TiVSiGe (Pm, no. 6) was studied in r2SCAN, where its density of states within about 0.2 eV of the Fermi energy equals 0.583 states/eV per atom and its average Fermi velocity equals 3.748 10⁵ m/s.
Within AM05, CdZn4O5 (I-4m2, no. 119) (at the lattice parameters of MgZn4O5) (remark: doubtful) is found to have a hole effective mass (harmonic mean over directions) of 0.337 mₑ.
Within WC, FeCoPt2 (Pmmm, no. 47) is found to have a density of states within about 0.2 eV of the Fermi energy of 1.815 states/eV per atom, an average Fermi velocity of 2.239 10⁵ m/s, a spin polarization near EF of -3.55 % and a maximum local spin moment of 1.829 μ_B.
InGa2Sb3 (P3m1) was studied in PBE, where its V/N equals 32.1 Å3/atom.
SnSrHfTiO6 (F-43m, no. 216) was studied in PBE (remark: without LO-TO splitting), where its top zone-centre optical mode equals 820 cm⁻¹.
Within LAK, AlB3N2P2 (R3m, no. 160) (at 6 GPa) is found to have a hole effective mass (harmonic mean over directions) of 0.386 mₑ.
HfZr3S8 (R-3m, no. 166) was studied in SevenNet-0 (machine-learned potential), where its bulk elastic modulus equals 128 GPa.
Ga3AlO6 (R32, no. 155) (R32 site ordering, fraction of unlike pairs = 50%) was studied in LDA (remark: doubtful: it includes the strain energy of another functional's geometry), where its E_f equals -2.52 eV atom⁻¹.
Within PET-OMat-S (machine-learned potential), RuPdSi2 (Pmn21, no. 31) (remark: without LO-TO splitting) is found to have a top zone-centre optical mode of 421 cm⁻¹.
Within optB88-vdW, TaTiRu2Rh2Co2 (Pmmm) (+1.2% biaxial strain in the (001) plane) is found to have a density of states within about 0.2 eV of the Fermi energy of 1.007 states/eV per atom.
LiLaTi2O6 (I-42m, no. 121) was studied in LDA (remark: doubtful: it includes the strain energy of another functional's geometry), where its E_f equals -3.36 eV atom⁻¹.
Within HSE06@PBE, willemite-II trisilicon tetranitride ((111) in-plane biaxial strain of +1%, no out-of-plane cell relaxation) is found to have a calculated smallest direct gap of 5.613 eV. Experimentally, unstrained Si3N4 (c (cubic), Fd-3m) has a band gap of 4.8 eV.
CoNiCuSn (P21/m, no. 11) (-1.5% strain applied along the [001] axis) was studied in MACE-MPA-0 (machine-learned potential), where its energy difference ΔE with respect to the unstrained lattice equals 1.762 meV per atom and its stress along the uniaxial loading direction (positive for tension) equals -2.948 GPa.
Within PBEsol, HfNi2Si2 (I4/mmm, no. 139) (+1% (001) biaxial strain) is found to have a density of states within about 0.2 eV of the Fermi energy of 0.493 states/eV per atom, an energy difference ΔE with respect to the unstrained lattice of 1.595 meV per atom and an average in-plane stress (σxx + σyy)/2 (tensile > 0) of 2.130 GPa.
Within SevenNet-l3i5 (machine-learned potential), Ga8N7As (F-43m, no. 216) is found to have a V/N of 12.9 Å3/atom.
V4P2O (P-6m2, no. 187) was studied in PBE, where its V/N equals 13.2 Å3/atom.